MACE-MPA-0 (machine-learned potential) run on YLuAl2O6 (R3) finished: bulk elastic modulus = 179 GPa
PBEsol run on HgGeSb2 (R3m), (11-20) surface, 6.7 Å film finished: near-Fermi-level density of states (DOS, window half-width ≈ 0.2 eV) = 0.399 states/eV per atom
PBEsol run on ordered Hf0.5Zr0.5O2 (100) (No. 4), 15.1 Å slab finished: surface energy = 1.89 J m⁻²
revPBE run on Mn3Si (110) (No. 225), 8.0 Å slab (remark: doubtful) finished: near-Fermi-level density of states (DOS, window half-width ≈ 0.2 eV) = 0.878 states/eV per atom, spin polarisation in the vicinity of the Fermi level = 23.89 %, largest on-site spin moment = 2.393 Bohr magnetons
PBE run on SrCaCu2O4 (No. 139) finished: near-Fermi-level density of states (DOS, window half-width ≈ 0.4 eV) = 0.192 states/eV per atom
WC run on Hf2Sn2S7Te (No. 8), Sc_Hf, substituted fraction x = 1/4 (remark: doubtful: it includes the strain energy of another functional's geometry) finished: energy of substitution = 0.12 eV
LAK run on KNaNb2O6 (No. 146) finished: calculated electronic band gap = 3.00 eV
PBE run on TaMoCN (No. 156), W_Ta (next to 6 C), substituted fraction x = 1/8 finished: near-Fermi-level density of states (DOS, window half-width ≈ 0.4 eV) = 0.335 states/eV per atom
PBEsol run on SrAg2 (No. 74) finished: near-Fermi-level density of states (DOS, window half-width ≈ 0.4 eV) = 0.380 states/eV per atom
PBEsol run on Al3InPAs3 (No. 38), As_In[0], 32-atom simulation cell, with respect to the elemental phases finished: energy of formation = 1.73 eV
PBEsol run on Bi2O2Se (I4/mmm), (100) surface, 7.7 Å film finished: surface energy = 0.58 J m⁻²
PW91 run on AlInN2 (Cm) (remark: doubtful: it includes the strain energy of another functional's geometry) finished: E_form = -0.65 eV/atom